formula & symmetry & case & method & remark & result \\
\hline
Ca2LaPaBi4 & P2/m & - & r2SCAN+rVV10 & - & computed band gap E$_{g}$ 0.43 eV \\
EuCd2P2 & P-3m1 & - & r²SCAN & - & electric field gradient V$_{zz}$ at Eu 1.71 ×10²¹ V/m²; Eu quadrupolar asymmetry parameter η$_{Q}$ 0.00; absolute value of the nuclear quadrupole coupling constant of europium 37.4 MHz; highest nuclear quadrupole resonance frequency of europium 11.2 MHz; electric field gradient V$_{zz}$ at Cd 3.18 ×10²¹ V/m²; Cd quadrupolar asymmetry parameter η$_{Q}$ 0.00 \\
Y$_{4}$Bi$_{2}$S$_{9}$ & P$\bar{3}$c1 & - & r2SCAN+rVV10 & - & convex hull distance ΔE$_{hull}$ 40 meV per atom; atomization energy per atom 5.07 eV per atom; D$_{calc}$ 4.57 g/cc; ΔE$_{f}$ with SOC -1.681 eV per atom \\
Rb2DyHoTe4 & P2/m, No. 10 & - & r2SCAN+rVV10 & - & m$_{h}$* along a 0.37 m0; hole effective mass along the b axis 0.37 m0; hole effective mass perpendicular to the ab plane 2.5 m0 \\
BaHgGa2Cl8 & R-3 & - & r2SCAN+rVV10 & - & computed SOC-corrected minimum direct gap 3.03 eV \\
WBe$_{12}$ & I4/mmm & - & r²SCAN & - & worst-axis resistivity scaling figure of merit ρ$_{0}$ × λ 30.8 ×10⁻¹⁶ Ω m² \\
Rb$_{2}$BiF$_{7}$ & C2/c & - & r2SCAN+SOC & - & spin splitting ΔE$_{VB}$ 0.00 meV; spin-splitting parameter α of the valence band 0.00 eV Å; spin-orbit-induced spin splitting in the conduction band 0.00 meV; CB spin-splitting coefficient α 0.00 eV Å \\
CsInHfF6 & P312 & - & r2SCAN+SOC & - & spin splitting ΔE$_{VB}$ 6 meV; spin-orbit-induced spin splitting in the conduction band 0.00 meV \\
Na$_{6}$At$_{5}$Cl & C2/m & - & r2SCAN+rVV10 & - & distance between the nearest sodium and chlorine atoms 2.95 Å; distance between the nearest sodium and astatine atoms 3.21 Å \\
LiY(CN$_{2}$)$_{2}$ & Pbcn & - & r²SCAN & - & m$_{h}$* along a 1.6 m0; hole effective mass along the b axis 2.0 m0; hole effective mass along the c axis 2.1 m0 \\
Rb$_{2}$SnSbH & P2$_{1}$/m & - & r2SCAN+SOC & - & spin splitting ΔE$_{VB}$ 0.00 meV; spin-splitting parameter α of the valence band 0.00 eV Å; spin-orbit-induced spin splitting in the conduction band 0.00 meV; CB spin-splitting coefficient α 0.00 eV Å \\
CaScPd6 & P4/mmm & - & r²SCAN & - & calcium 3d density of states at the Fermi energy per eV per calcium atom 0.35; scandium 3d density of states at the Fermi energy per eV per scandium atom 0.51; palladium 4d density of states at the Fermi energy per eV per palladium atom 0.60 \\
YMgRhPd & F$\bar{4}$3m & - & r²SCAN & - & unscreened plasma frequency 4.54 eV; Fermi-surface rms average of v$_{F}$ 5.10 ×10⁵ m/s; ρ·λ 13.4 ×10⁻¹⁶ Ω m² \\
Hf$_{6}$IrSe$_{2}$ & P$\bar{6}$2m & - & r²SCAN & - & computed band gap E$_{g}$ 0.00 eV \\
Ni$_{5}$Al$_{2}$Ge & I4/mmm & - & r²SCAN & - & nickel 3d density of states at the Fermi energy per eV per nickel atom 0.56; aluminum 3p density of states at the Fermi energy per eV per aluminum atom 0.23; germanium 4s density of states at the Fermi energy per eV per germanium atom 0.038; germanium 4p density of states at the Fermi energy per eV per germanium atom 0.28 \\
K$_{4}$AcPu$_{3}$O$_{12}$ & I4/mmm & - & r²SCAN & - & ΔE$_{f}$ -2.71 eV per atom \\
Y$_{3}$AsS$_{2}$ & Immm & - & r²SCAN & - & distance between the nearest yttrium and sulfur atoms 2.81 Å; distance between the nearest yttrium and arsenic atoms 2.82 Å \\
Sc$_{3}$IrPd$_{2}$ & P4/mmm & - & r²SCAN & - & reflectance trough wavelength 410 nm; reflectivity at the dip wavelength 25 % \\
C$_{6}$H$_{8}$N$_{12}$Zn & P$\bar{1}$ & - & r2SCAN+rVV10 & - & shear elastic modulus 6.8 GPa; Young's modulus E 17.9 GPa; Poisson ratio 0.33; D$_{calc}$ 1.90 g/cc; bulk modulus (K) 16.4 GPa; universal anisotropy 1.7 \\
CsAl(NH$_{2}$)$_{4}$ & P4/n & - & r2SCAN+rVV10 & - & m*$_{DOS}$ (electrons) 0.41 m0; effective density of states at the conduction band edge at 300 K 6.5e+18 cm^-3; energy difference between the first and second conduction bands 0.97 eV; valence-band hole effective mass 6.9 m0; valence-band density-of-states effective mass 11 m0; N$_{V}$ (300 K) 9.6e+20 cm^-3 \\
Ca$_{6}$PtO$_{8}$ & Fm$\bar{3}$m & - & HSE & - & computed lowest direct bandgap 3.59 eV; computed band-gap energy (incl. SOC) 3.45 eV; computed SOC-corrected minimum direct gap 3.45 eV \\
Nb4Ge2CN & P-3m1 & - & r²SCAN & - & elastic stiffness C11 286 GPa; elastic stiffness C12 157 GPa; elastic stiffness C13 169 GPa; elastic stiffness C33 307 GPa; elastic stiffness C44 168 GPa; elastic stiffness C14 0.2 GPa \\
Mg$_{3}$Rh$_{2}$IrSn$_{3}$ & P$\bar{6}$2m & iridium-193 Mössbauer spectra & r²SCAN & - & Ir isomer shift relative to Ir metal 0.00 mm/s \\
DyNiSn & P$\bar{6}$2m & - & r²SCAN & metallic, and in good metals electrons carry most of the heat & Pugh's ratio B/G 1.75; longitudinal sound velocity 4.37 km s⁻¹; transverse elastic wave velocity v$_{t}$ 2.49 km s⁻¹; average speed of sound 2.76 km s⁻¹; Debye temperature θ$_{D}$ 305 K; κ$_{ph}$,min 0.71 W/m-K \\